Simulation summary

At the harmonic transition-state theory on r²SCAN+rVV10//rev-vdW-DF2 level, the H-transfer step from adsorbed SiH₂F₂ to the Mo(110) surface, SiH₂F₂* → SiHF₂* + H* (remark: the same calculation in rev-vdW-DF2 missed its lab check on barriers; it probably has a faster way to split) shows a log10 k_fwd (s⁻¹) at 200 °C of 12.9, a log10 k_fwd (s⁻¹) at 300 °C of 12.9, a log10 k_fwd (s⁻¹) at 400 °C of 12.9, a log10(k_rev/s⁻¹) at 300 °C, per site at unit coverages of 10.6 and a log10 of the probability of reaction per surface impingement from the gas at 300 °C of 0.0. At the harmonic transition-state theory on r²SCAN+rVV10//rev-vdW-DF2 level, the reaction AlH(CH₃)₂Br* → AlH(CH₃)Br* + CH₃* on Al-terminated γ-TiAl(110) (remark: the same calculation in rev-vdW-DF2 missed its lab check on barriers; a bond is so stretched that an adsorbate may be little more than its pieces; the slab's lower magnetic state isn't used; further bonds break past the saddle) shows a log10 k_fwd (s⁻¹) at 200 °C of 8.4, a log10 k_fwd (s⁻¹) at 300 °C of 9.2 and a log10 k_fwd (s⁻¹) at 400 °C of 9.7. According to harmonic transition-state theory on RPBE//rev-vdW-DF2, the reaction CH2OH* → CHOH* + H* on Si-terminated Mo5Si3(110) (remark: the barrier may be too low, as DFT didn't follow the whole path) has a log10 k_fwd (s⁻¹) at 200 °C of 8.7, a log10 k_fwd (s⁻¹) at 300 °C of 9.5, a log10 k_fwd (s⁻¹) at 400 °C of 10.1 and a log10(k_rev/s⁻¹) at 300 °C, per site at unit coverages of 9.4. According to harmonic transition-state theory on optB88-vdW//rev-vdW-DF2, the surface reaction ScCl₂* + H* ⟶ ScCl* + HCl* on the Al/Sc-terminated Al₃Sc(111) slab (remark: the same calculation in rev-vdW-DF2 missed its lab check on barriers; only an estimate, as no saddle converged) has a log10 of the forward rate coefficient in s⁻¹ per surface site at 200 °C, for unit coverages of the reactants of -16.4, a log10 of the forward rate coefficient in s⁻¹ per surface site at 300 °C, for unit coverages of the reactants of -10.9, a log10 of the forward rate coefficient in s⁻¹ per surface site at 400 °C, for unit coverages of the reactants of -7.1 and a log10(k_rev/s⁻¹) at 300 °C, per site at unit coverages of 11.5. At the harmonic transition-state theory on RPBE//rev-vdW-DF2 level, the H-elimination step SiH₃OCH(CH₂N(CH₃)₂)(CH₃)(ad) → SiH₂OCH(CH₂N(CH₃)₂)(CH₃)(ad) + H(ad) on Cu(111) (remark: it probably has a faster way to split; DFT didn't follow the whole path; the reactant is unbound in this method, so this means little) shows a log10 k_fwd (s⁻¹) at 200 °C of 5.6, a log10 k_fwd (s⁻¹) at 300 °C of 6.7 and a log10 k_fwd (s⁻¹) at 400 °C of 7.4. According to harmonic transition-state theory on rev-vdW-DF2, the reaction Zr(MeCp)* → Zr(cyclo[C(CH2)CHCHCHCH])* + H* on Si-terminated ZrSi2(021) (axes c < a < b) (remark: this method missed its lab check on barriers; the barrier may be too low, as DFT didn't follow the whole path) has a log10 k_fwd (s⁻¹) at 200 °C of 1.3, a log10 k_fwd (s⁻¹) at 300 °C of 3.3, a log10 k_fwd (s⁻¹) at 400 °C of 4.7 and a log10(k_rev/s⁻¹) at 300 °C, per site at unit coverages of 2.5. At the harmonic transition-state theory on rev-vdW-DF2 level, the surface dissociation step AlH₃Cl* + * → AlH₂Cl* + H* on Al/Rh-terminated RhAl(110) (remark: this method missed its lab check on barriers) shows a log10 k_fwd (s⁻¹) at 200 °C of 12.8, a log10 k_fwd (s⁻¹) at 300 °C of 12.8, a log10 k_fwd (s⁻¹) at 400 °C of 12.9 and a log10(k_rev/s⁻¹) at 300 °C, per site at unit coverages of 7.7. At the harmonic transition-state theory on r²SCAN+rVV10//rev-vdW-DF2 level, chlorine transfer from adsorbed SiClCH₃ to the Si-terminated TiSi(210) surface (b < c < a setting) to form adsorbed SiCH₃ (remark: the same calculation in rev-vdW-DF2 missed its lab check on barriers) shows a log10 k_fwd (s⁻¹) at 200 °C of 10.0, a log10 k_fwd (s⁻¹) at 300 °C of 10.5, a log10 k_fwd (s⁻¹) at 400 °C of 10.8 and a log10(k_rev/s⁻¹) at 300 °C, per site at unit coverages of 12.2. According to harmonic transition-state theory on RPBE//rev-vdW-DF2, the reaction Ti(CH3CH(CH3)O)3(NH2)* → Ti(CH3CH(CH3)O)2(NH2)* + CH3CH(CH3)O* on N/Ti-terminated TiN(100) has a log10 k_fwd (s⁻¹) at 200 °C of -3.4, a log10 k_fwd (s⁻¹) at 300 °C of -0.5, a log10 k_fwd (s⁻¹) at 400 °C of 1.6 and a log10(k_rev/s⁻¹) at 300 °C, per site at unit coverages of 3.4. At the harmonic transition-state theory on r²SCAN+rVV10//rev-vdW-DF2 level, detachment of CH₃NC(CH₃)NCH₂ from the Ir adatom of Ir(CH₃NC(CH₃)NCH₂)* on Ir(111), with CH₃NC(CH₃)NCH₂ remaining on the surface (remark: the same calculation in rev-vdW-DF2 missed its lab check on barriers) shows a log10 k_fwd (s⁻¹) at 200 °C of 2.3, a log10 k_fwd (s⁻¹) at 300 °C of 4.0, a log10 k_fwd (s⁻¹) at 400 °C of 5.1 and a log10(k_rev/s⁻¹) at 300 °C, per site at unit coverages of 5.1. According to harmonic transition-state theory on r²SCAN+rVV10//rev-vdW-DF2, the elementary step cyclo[CCCH₂CHCHCHCH₂CH]* → cyclo[CCCH₂CHCHCCH₂CH]* + H* on the Rh(111) surface (remark: the same calculation in rev-vdW-DF2 missed its lab check on barriers; the slab's lower magnetic state isn't used) has a log10 k_fwd (s⁻¹) at 200 °C of 8.0, a log10 k_fwd (s⁻¹) at 300 °C of 8.9, a log10 k_fwd (s⁻¹) at 400 °C of 9.5 and a log10(k_rev/s⁻¹) at 300 °C, per site at unit coverages of 6.8. At the harmonic transition-state theory on rev-vdW-DF2 level, the H-transfer step from adsorbed Ru(CH₂CHCHCH₂) to the Ru(101̄5) surface, Ru(CH₂CHCHCH₂)* → Ru(CH₂CHCHCH)* + H* (remark: this method missed its lab check on barriers) shows a log10 k_fwd (s⁻¹) at 200 °C of 7.9, a log10 k_fwd (s⁻¹) at 300 °C of 8.7, a log10 k_fwd (s⁻¹) at 400 °C of 9.4 and a log10(k_rev/s⁻¹) at 300 °C, per site at unit coverages of 5.7.